First-principles data

monoclinic hafnium(IV) oxide (P21/c), Be on the Hf site, orientationally averaged, -2 charge state, Be displaced on relaxation into an interstitial–vacancy-like pair, without phonon–carrier scattering by PBEsol (partly with r²SCAN force constants) + T-matrix and Boltzmann transport (remark: the same calculation in r2SCAN missed its lab check on dopants that give free carriers; the defect's scattering is probably a little low; the host's anharmonic force constants fit less well than usual) → lattice thermal conductivity at room temperature for a defect concentration of 1 × 10¹⁷ cm⁻³ 13.1 W/(m·K), phonon thermal conductivity at room temperature and a defect density of 1 × 10¹⁸ cm⁻³ 13.1 W/(m·K), lattice thermal conductivity (LTC) with 1 × 10^19 defects/cm^3 at room temperature 12.6 W/(m·K), κph (T = 300 K, N_def = 1 × 10²⁰ cm⁻³) 9.80 W/(m·K), phononic thermal conductivity at room temperature with 1 × 10²¹ defects per cubic centimetre 4.60 W/(m·K)
c-boron monoarsenide, N on the As site, 1E20 defects/cm3, defect charge -1 e, 1 unpaired e⁻, N relaxed away from the ideal site, free-carrier scattering not included by HSE06 (partly with r²SCAN force constants) + T-matrix and Boltzmann transport (remark: the same calculation in r2SCAN missed its lab check on dopants that give free carriers; leaves out scattering by the defect's spin or reorientation; from a small supercell, whose images affect the defect strongly) → κ_lat at room temperature with the defects modeled as pure mass disorder 244 W/(m·K), κ_lat at room temperature with the defect modeled as a pure force-constant perturbation 150 W/(m·K)
rhombohedral ZnInGaO4 (IGZO) (R3m), Er on the Ga site, ordered structure, neutral charge state, defect concentration 1×10²⁰ cm⁻³ by PBEsol (partly with r²SCAN force constants) + T-matrix and Boltzmann transport (remark: the same calculation in r2SCAN missed its lab check; the real, disordered material conducts heat much less well) → lattice thermal conductivity perpendicular to the c axis at room temperature 20.5 W/(m·K), lattice contribution to the thermal conductivity in the c direction at room temperature 16.2 W/(m·K)
cubic BN (boron nitride) (F-43m), Hf on the B site, defect charge +1, concentration 1e20 cm⁻³, carrier-phonon scattering not included by PBEsol (partly with r²SCAN force constants) + T-matrix and Boltzmann transport (remark: the same calculation in r2SCAN missed its lab check on dopants that give free carriers; the defect's scattering is probably a little low; from a small supercell, whose images affect the defect strongly) → lattice contribution to thermal conductivity at room temperature including boundary scattering with Lb = 20 nm 56.4 W/(m·K), lattice contribution to thermal conductivity at room temperature including boundary scattering with Lb = 100 nm 132 W/(m·K), lattice contribution to thermal conductivity at room temperature including boundary scattering with Lb = 1000 nm 208 W/(m·K)
α-Al2O3 (R-3c), C on O's site, charge -2, no free-carrier scattering, 1e20 defects/cm³, averaged over directions by HSE06 (partly with r²SCAN force constants) + T-matrix and Boltzmann transport (remark: the same calculation in r2SCAN missed its lab check on dopants that give free carriers; the defect's scattering is probably a little low; the change in the bonds probably reaches beyond the atoms calculated) → κ_lat at room temperature with the defect modeled as a pure force-constant perturbation 32.2 W/(m·K)
diamond (carbon), substitutional Fe, charge-neutral by HSE06 (partly with r²SCAN force constants) + T-matrix and Boltzmann transport (remark: the same calculation in r2SCAN missed its lab check; from a small supercell, whose images affect the defect strongly) → lattice thermal conductivity at room temperature for a defect concentration of 1 × 10¹⁷ cm⁻³ 2590 W/(m·K), phonon thermal conductivity at room temperature and a defect density of 1 × 10¹⁸ cm⁻³ 2420 W/(m·K), lattice thermal conductivity (LTC) with 1 × 10^19 defects/cm^3 at room temperature 1720 W/(m·K), κph (T = 300 K, N_def = 1 × 10²⁰ cm⁻³) 691 W/(m·K)
4H-carborundum, In on the Si site, 4H, hexagonal silicon site, -1 charge state, electron-phonon scattering neglected, isotropic average by HSE06 (partly with r²SCAN force constants) + T-matrix and Boltzmann transport (remark: the same calculation in r2SCAN missed its lab check on dopants that give free carriers; the defect's scattering is probably a little low; from a small supercell, whose images affect the defect strongly) → lattice thermal conductivity at room temperature for a defect concentration of 1 × 10¹⁷ cm⁻³ 465 W/(m·K), phonon thermal conductivity at room temperature and a defect density of 1 × 10¹⁸ cm⁻³ 427 W/(m·K), lattice thermal conductivity (LTC) with 1 × 10^19 defects/cm^3 at room temperature 328 W/(m·K), κph (T = 300 K, N_def = 1 × 10²⁰ cm⁻³) 174 W/(m·K)
zinc-blende indium monophosphide, Na on the In site, defect charge -2, concentration 1e20 cm⁻³, carrier-phonon scattering not included by r²SCAN + T-matrix and Boltzmann transport (remark: this method missed its lab check on dopants that give free carriers; the defect's scattering is probably a little low) → lattice contribution to thermal conductivity at room temperature including boundary scattering with Lb = 20 nm 3.44 W/(m·K), lattice contribution to thermal conductivity at room temperature including boundary scattering with Lb = 100 nm 6.67 W/(m·K), lattice contribution to thermal conductivity at room temperature including boundary scattering with Lb = 1000 nm 11.3 W/(m·K)
beta-gallium sesquioxide (C2/m), Zn on the Ga site, defect of charge -1 on a tetrahedral Ga site, directional average, phonon scattering by free carriers not included by r²SCAN + T-matrix and Boltzmann transport (remark: this method missed its lab check on dopants that give free carriers; the defect's scattering is probably a little low) → lattice thermal conductivity at room temperature for a defect concentration of 1 × 10¹⁷ cm⁻³ 18.7 W/(m·K), phonon thermal conductivity at room temperature and a defect density of 1 × 10¹⁸ cm⁻³ 18.7 W/(m·K), lattice thermal conductivity (LTC) with 1 × 10^19 defects/cm^3 at room temperature 18.6 W/(m·K), κph (T = 300 K, N_def = 1 × 10²⁰ cm⁻³) 17.7 W/(m·K), phononic thermal conductivity at room temperature with 1 × 10²¹ defects per cubic centimetre 13.4 W/(m·K)
wurtzite AlN (P63mc), Pb on Al's site, charge -1, no free-carrier scattering, 1e20 defects/cm³, averaged over directions by r²SCAN + T-matrix and Boltzmann transport (remark: this method missed its lab check on dopants that give free carriers; the defect's scattering is probably a little low) → κ_lat at room temperature with the defect modeled as a pure force-constant perturbation 141 W/(m·K)
bixbyite In2O3 (Ia-3), C on O's site, charge -1, 1 unpaired electron, no free-carrier scattering, 1e20 defects/cm³ by r²SCAN + T-matrix and Boltzmann transport (remark: this method missed its lab check on dopants that give free carriers; the defect's scattering is probably a little low; leaves out scattering by the defect's spin or reorientation; the change in the bonds probably reaches beyond the atoms calculated) → κ_lat at room temperature with the defect modeled as a pure force-constant perturbation 12.1 W/(m·K)
MgO (Fm-3m), Au on Mg's site, charge +1, 2 unpaired electrons, no free-carrier scattering, 1e20 defects/cm³ by PBEsol (partly with r²SCAN force constants) + T-matrix and Boltzmann transport (remark: the same calculation in r2SCAN missed its lab check on dopants that give free carriers; leaves out scattering by the defect's spin or reorientation) → κ_lat at room temperature with the defects modeled as pure mass disorder 41.9 W/(m·K)
zinc-blende Ge0.5Si0.5 (F-43m), vacant Si lattice site, ordered model, q = +2, n_def = 1×10²⁰ cm⁻³, without phonon-carrier scattering by r²SCAN + T-matrix and Boltzmann transport (remark: this method missed its lab check on dopants that give free carriers; the change in the bonds probably reaches beyond the atoms calculated; the real, disordered material conducts heat much less well; a lower structure may have been missed; this charge state may not be the stable one; rough, as an atom is too loosely held to be harmonic; sensitive to a small gap between the defect's levels) → lattice contribution to thermal conductivity at room temperature including boundary scattering with Lb = 20 nm 6.33 W/(m·K), lattice contribution to thermal conductivity at room temperature including boundary scattering with Lb = 100 nm 10.7 W/(m·K), lattice contribution to thermal conductivity at room temperature including boundary scattering with Lb = 1000 nm 14.6 W/(m·K)
cubic boron monophosphide, Mg on the B site, charge state -1, free-carrier scattering neglected by r²SCAN + T-matrix and Boltzmann transport (remark: this method missed its lab check on dopants that give free carriers) → lattice thermal conductivity at room temperature for a defect concentration of 1 × 10¹⁷ cm⁻³ 469 W/(m·K), phonon thermal conductivity at room temperature and a defect density of 1 × 10¹⁸ cm⁻³ 443 W/(m·K), lattice thermal conductivity (LTC) with 1 × 10^19 defects/cm^3 at room temperature 336 W/(m·K), κph (T = 300 K, N_def = 1 × 10²⁰ cm⁻³) 166 W/(m·K), phononic thermal conductivity at room temperature with 1 × 10²¹ defects per cubic centimetre 60.3 W/(m·K)
rutile SnO2 (P42/mnm), Ni on Sn's site, neutral, averaged over directions by HSE06 (partly with r²SCAN force constants) + T-matrix and Boltzmann transport (remark: the same calculation in r2SCAN missed its lab check) → lattice thermal conductivity at room temperature for a defect concentration of 1 × 10¹⁷ cm⁻³ 47.7 W/(m·K), phonon thermal conductivity at room temperature and a defect density of 1 × 10¹⁸ cm⁻³ 47.6 W/(m·K), lattice thermal conductivity (LTC) with 1 × 10^19 defects/cm^3 at room temperature 46.6 W/(m·K), κph (T = 300 K, N_def = 1 × 10²⁰ cm⁻³) 39.9 W/(m·K), phononic thermal conductivity at room temperature with 1 × 10²¹ defects per cubic centimetre 22.7 W/(m·K)
cubic gallium monophosphide, Co on the Ga site, q = -1, S = 3/2, without phonon–carrier scattering, n_def = 1×10²⁰ cm⁻³ by HSE06 (partly with r²SCAN force constants) + T-matrix and Boltzmann transport (remark: the same calculation in r2SCAN missed its lab check on dopants that give free carriers; the defect's scattering is probably a little low; leaves out scattering by the defect's spin or reorientation; the change in the bonds probably reaches beyond the atoms calculated) → lattice contribution to thermal conductivity at room temperature including boundary scattering with Lb = 20 nm 7.99 W/(m·K), lattice contribution to thermal conductivity at room temperature including boundary scattering with Lb = 100 nm 21.1 W/(m·K), lattice contribution to thermal conductivity at room temperature including boundary scattering with Lb = 1000 nm 52.1 W/(m·K)